Calculated properties

With DFT-PBE, we obtain for C1 Mo1 Si1 W1 (P3m1) (+2% biaxial strain in the (0001) plane) a computed band gap of 0.0 eV. With PET-MAD-S 1.6+D3(BJ) (machine-learned potential), we obtain for Ag1 Br2 F3 Na4 (Immm) (+1% uniaxial strain along [010]) a volume per atom of 18 Å3/atom. Calculations on Al2 Cl1 N1 (P3m1) (at 2 GPa) with DFT (LDA) (remark: doubtful) yield an electronic density of states near the Fermi level (within about 0.4 eV) of 0.145 states/eV per atom. With DFT-PBEsol, we obtain for Ca3MnO4 (Pm-3m) a maximum site-projected spin moment of 4.345 μB. With DFT-r2SCAN, we obtain for O6 Sn1 Sr2 Ti1 (P4/mmm) (remark: doubtful) a CBM effective mass of 1.89 mₑ. With PET-OMAD-S (machine-learned potential), we obtain for Br1 I2 K3 (P4/mmm) (remark: without LO-TO splitting) a highest Γ-point phonon frequency of 133 cm⁻¹. Calculations on Ga4Al2P3N3 (Pm) with PET-OMat-S (machine-learned potential) yield a θ$_D$^el of 497.3 K. Calculations on a sheet of NbMoTe4 with MS2 yield a work function of 5.1 eV. With DFT-PBEsol, we obtain for wurtzite Si$_{0.5}$Ge$_{0.5}$ a Hill-averaged shear modulus G$_H$ of 56.82 GPa, a Hill-averaged Young's modulus of 138.2 GPa and an E − E(Cm) of 3.10 meV atom⁻¹. Calculations on BiSbSe3 (Cm) (at 3 GPa) with PBE+D3(BJ) yield a longest Se bond length in the first coordination shell of 3.042 angstrom and a (V − V$_0$)/V$_0$ of -7.282 %. Calculations on Ca2 I1 Sb1 (P3m1) with PBEsol+D3(BJ) yield a volume per atom of 36 Å3/atom. Calculations on Ba1 P2 Pd2 (P4/mmm) with PET-OMat-S (machine-learned potential) yield a volume per atom of 21 Å3/atom. Calculations on B1 Ga3 In4 N8 (Pm) with DFT (LDA) yield a CBM effective mass of 0.07 mₑ. With DFT-PBE, we obtain for ordered Al$_{0.5}$In$_{0.5}$CuO$_2$ (P$\bar{3}$m1) (on the lattice of ScCu2InO4) an average nearest-neighbour interatomic distance of 1.950 angstrom and an Al-site bond length averaged over the 6 nearest neighbours of 2.100 angstrom. Calculations on ordered Sn$_{0.25}$Si$_{0.75}$ (P$\bar{4}$m2) (on the lattice of Si3Ge) with DFT-PBE (remark: doubtful: the gap is so narrow that the bands may be crossed or inverted) yield a computed band gap of 0.0 eV. Calculations on PdNiSi4 (R-3m) with DFT-r2SCAN (remark: doubtful: it includes the strain energy of another functional's geometry) yield a formation energy of -0.2 eV/atom. Calculations on Ge1 Si5 (Imm2) with DFT-PBEsol yield a volume per atom of 21 Å3/atom. With rev-vdW-DF2, we obtain for Bi3 Ge1 Sb1 Te7 (P3m1) a directionally averaged hole effective mass (harmonic mean) of 0.062 mₑ. With DFT-PBEsol, we obtain for WReS4 (P-6m2) a net spin moment of 0.0 Bohr magnetons per atom. With DFT-PBE, we obtain for Pd1 Sn4 (Ccce) an electronic density of states near the Fermi level (within about 0.2 eV) of 0.340 states/eV per atom. With DFT-PBEsol, we obtain for ordered NiZnSb$_{0.5}$As$_{0.5}$ (P4mm) (-0.5% uniaxial strain along [001]) a computed band gap of 0.0 eV. With DFT-PBE, we obtain for copper manganese arsenide (Pmm2) a volume per atom of 15 Å3/atom. With DFT-PBEsol, we obtain for Al1 Ir4 Ni2 Pt1 (R$\bar{3}$m) a density of 17.33 g/cm³, an average nearest-neighbour interatomic distance of 2.513 angstrom, a cell length a of 4.212 angstrom, a unit-cell parameter c of 20.74 angstrom and an Ir-site bond length averaged over the 14 nearest neighbours of 2.758 angstrom. Calculations on Ni3 O6 Se1 (R3) with DFT-PBEsol (remark: not the ground state) yield an elastic stiffness coefficient c$_{44}$ of 77.30 GPa, a maximum site-projected spin moment of 1.540 μB, a VRH Poisson's ratio of 0.316, a speed of sound (longitudinal, polycrystalline) of 7.056 km/s, a polycrystalline shear wave velocity of 3.660 km/s and a θ$_D$^el of 574.2 K.